Simulation summary

MnMoGe in F-43m by r2SCAN, from the Fermi surface -> average unscreened plasma frequency 4.30 eV